With r2SCAN, we obtain for a neutral fluorine vacancy in cubic perovskite VKF<sub>3</sub> (supercell of 40 atoms) (remark: not the ground state) a total magnetic moment per cell of 25 Bohr magnetons and a maximum atom-resolved spin moment of 2.477 Bohr magnetons.

With r²SCAN+rVV10, we obtain for sodium replacing calcium in CoCa<sub>2</sub>Si<sub>2</sub>O<sub>7</sub> [P-42<sub>1</sub>m, #113] (on 1 of 8 sublattice sites) a total magnetic moment per cell of 13 Bohr magnetons and a maximum atom-resolved spin moment of 2.657 Bohr magnetons.

With WC, we obtain for Se substituting for V in B-V2O5 [C2/c] (1 in 8) a total magnetic moment per cell of 0.985 Bohr magnetons and a maximum atom-resolved spin moment of 0.182 Bohr magnetons.

Calculations on a neutral manganese self-interstitial in MnZnF<sub>4</sub> (manganese zinc fluoride) [Pnc2, #30] (supercell of 24 atoms) with LDA (remark: not the ground state) yield a total magnetic moment per cell of 25 Bohr magnetons and a maximum atom-resolved spin moment of 4.887 Bohr magnetons.

Calculations on a neutral iodine self-interstitial in Li<sub>2</sub>TlI<sub>3</sub> (lithium thallium iodide) [P-4m2, #115] (supercell of 48 atoms) with PBEsol yield a total magnetic moment per cell of 0.999 Bohr magnetons and a maximum atom-resolved spin moment of 0.258 Bohr magnetons.

Calculations on Ir substituting for Ni in L12 Ni3Fe [Pm-3m] (1 in 24) with r2SCAN (remark: doubtful) yield a total magnetic moment per cell of 42.54 Bohr magnetons.

Calculations on Bi substituting for Cd in CdCrF6 [R-3] (1 in 4) with r2SCAN yield a total magnetic moment per cell of 9 Bohr magnetons and a maximum atom-resolved spin moment of 1.999 Bohr magnetons.

With mBJ, we obtain for P substituting for O (4-fold site) in Mg2V2O7 [C2/m] (1 in 21) a total magnetic moment per cell of 1 Bohr magnetons and a maximum atom-resolved spin moment of 0.401 Bohr magnetons.